monoclinic Ag3 Cs1 Te2 in C2/m, #12 | an independent-particle absorption spectrum (r2SCAN+rVV10, shifted to HSE06's gap) | birefringence at 589 nm: 0.400 | optical constant n at 589 nm: 3.17 | calculated optical absorption edge minus bandgap: 0.25 eV
double perovskite cesium sodium scandium chloride | an independent-particle absorption spectrum (r2SCAN+rVV10, shifted to HSE06's gap) | birefringence at 589 nm: 0.000 | optical constant n at 589 nm: 1.74 | calculated optical absorption edge minus bandgap: 0.12 eV
triclinic Hg2 Mo2 O7 in P-1, #2 | an independent-particle absorption spectrum (r2SCAN, shifted to HSE06's gap) | birefringence at 589 nm: 0.477 | optical constant n at 589 nm: 2.56 | calculated optical absorption edge minus bandgap: 0.32 eV
triclinic C6 F6 Na4 O12 Sn4 in P-1, #2 | an independent-particle absorption spectrum (r2SCAN, shifted to HSE06's gap) | birefringence at 589 nm: 0.362 | optical constant n at 589 nm: 1.83 | calculated optical absorption edge minus bandgap: 0.15 eV
rhombohedral cadmium phosphorus triselenide in R-3, #148 | an independent-particle absorption spectrum (r2SCAN+rVV10, shifted to HSE06's gap) | birefringence at 589 nm: 0.414 | optical constant n at 589 nm: 2.94 | calculated optical absorption edge minus bandgap: 0.62 eV
trigonal Cl7 Nb3 Te1 in P-3m1, #164 | an independent-particle absorption spectrum (r2SCAN+rVV10, shifted to HSE06's gap) | birefringence at 589 nm: 0.050 | optical constant n at 589 nm: 2.43 | calculated optical absorption edge minus bandgap: 0.02 eV
cubic As1 Ca3 Cl3 in I4132, #214 | an independent-particle absorption spectrum (r2SCAN, shifted to HSE06's gap) | birefringence at 589 nm: 0.000
monoclinic F3 P4 Rb3 in P2/m, #10 | an independent-particle absorption spectrum (r2SCAN+rVV10, shifted to HSE06's gap) | birefringence at 589 nm: 0.897 | optical constant n at 589 nm: 2.59 | calculated optical absorption edge minus bandgap: 0.26 eV